Simulation summary

DFT-HSE06 predicts that Sr2BiSbO6 (space group R-3) (at 4 GPa) has a calculated E_gap of 3.41 eV.
DFT-HSE06 predicts that IrSn₈ (space group P-62m) has a calculated E_gap of 0.00 eV.
DFT-HSE06 predicts that Ca₃YNP₂ (space group Immm) has a calculated E_gap of 1.34 eV.
evGW@r2SCAN predicts that RbCdCl₂Br (space group P4/mmm) has a calculated E_gap of 4.20 eV.
DFT-PBEsol predicts that MoSiC₂ (space group P-4m2) (at 7.5 GPa) has a calculated E_gap of 0.00 eV.
PBEsol+D4 predicts that CO₂ (carbon dioxide) (space group R-3m) (at 1 GPa) has a calculated E_gap of 6.61 eV.
MS-B86bl predicts that LiHf₃O₆ (space group Cm) has a calculated E_gap of 0.00 eV.
DFT-r2SCAN predicts that CrPt₂Al (space group P4/mmm) (on the lattice of CrPt2Ga) has a calculated E_gap of 0.00 eV.
OFR2 predicts that Nd₂Ir₃RhGe₄ (space group P-4m2) (at 5 GPa) (remark: 4f levels left out) has a calculated E_gap of 0.00 eV.
r2SCAN0 gives Sn3SeTe2 (space group P-3m1) (P-3m1 order with 33% unlike pairs) (remark: doubtful) a calculated E_gap of 0.15 eV.
r2SCAN+SOC predicts that TiMo (space group Fd-3m) has a calculated E_gap of 0.00 eV.
MVS predicts that W₂Nb₂C₃ (space group C2/m) has a calculated E_gap of 0.00 eV.
DFT-HSE06 gives Ta₂AgCo₃Ni₂ (space group Cmmm) a calculated E_gap of 0.00 eV.
PBEsol+DMFT gives TaW2Ru (space group Fm-3m) (on the lattice of TaW2Ag) a calculated E_gap of 0.00 eV.
WC gives YbPt (space group Pm-3m) (+1.2% biaxial strain in the (111) plane) a calculated E_gap of 0.00 eV.
DFT-HSE06 gives SbAlO3 (space group Cm) a calculated E_gap of 3.69 eV.